compound	symmetry	method	volume per atom [Å³/atom]
niobium dioxide fluoride	Cc	r²SCAN+rVV10	13.9